Calculations on rhombohedral LaNi2Si (space group R-3m) with RPBE + Boltzmann transport (remark: the same calculation in r2SCAN missed its lab check) yield a phonon-limited resistivity at 373 K (along a) of 18.1 μΩ cm, a phonon-limited resistivity at 373 K (along c) of 66.4 μΩ cm and a phonon-limited resistivity at 373 K (averaged over directions) of 23.9 μΩ cm.
With r2SCAN + Boltzmann transport, we obtain for tetragonal IrO2 (space group P42/mnm) (remark: this method missed its lab check) a phonon-limited resistivity at 373 K (along a) of 10.8 μΩ cm, a phonon-limited resistivity at 373 K (along c) of 18.0 μΩ cm and a phonon-limited resistivity at 373 K (averaged over directions) of 12.5 μΩ cm.
Calculations on tetragonal LuOs2Si2 (space group I4/mmm) with PBEsol + Boltzmann transport (remark: the same calculation in r2SCAN missed its lab check) yield a phonon-limited resistivity at 373 K (along a) of 23.7 μΩ cm, a phonon-limited resistivity at 373 K (along c) of 18.8 μΩ cm and a phonon-limited resistivity at 373 K (averaged over directions) of 21.8 μΩ cm.